DFT results

Zr2S3Se [Fmm2], at 8 GPa
functional: HSE06+D3(BJ)
density of states within about 0.2 eV of the Fermi level: 0.177 states/eV per atom

CoNiGe₂Si₂ [R3m], +3% biaxial (0001) strain at constant perpendicular cell length
functional: PBEsol
density of states within about 0.2 eV of the Fermi level: 0.291 states/eV per atom
energy relative to the unstrained cell: 24.64 meV/atom
mean in-plane stress, positive in tension: 8.999 GPa

Mo₄CrMn₃ [P4/mmm]
functional: vdW-DF-C09
density of states within about 0.2 eV of the Fermi level: 1.271 states/eV per atom
largest spin moment on one atom: 0.004 μB

Ti₂Ir₂Co₂CdGa [P4̄m2], fixed Ti₂Ir₂Co₂ZnGa cell
functional: r2SCAN
density of states within about 0.2 eV of the Fermi level: 0.337 states/eV per atom
spin polarisation near the Fermi level: 57.82 %
shear modulus (Hill average): 73.84 GPa
Young's modulus (Hill average): 201.3 GPa
elastic constant C11: 388.4 GPa
elastic constant C12: 120.5 GPa